First-principles data

formula; case; theory; remark; Q_Bader (mean, before modification) of surface Ga that ends up bonded to 1 added H [e]; final-state mean Bader charge of surface gallium bonded to 1 added H [e]; starting mean length of the surviving Ga–N back bonds at surface Ga to which 1 added H will be bonded [Å]; mean Ga–N back-bond length after modification, intact back bonds of surface Ga bonded to 1 added H [Å]
GaN(10-10) + 18.3 H/nm² (adsorbed on the bare surface); A = 0.99 nm² per surface cell; r2SCAN+rVV10; a rebuilt layer, which a real surface needn't reach; 1.55; 1.52; 1.867; 1.960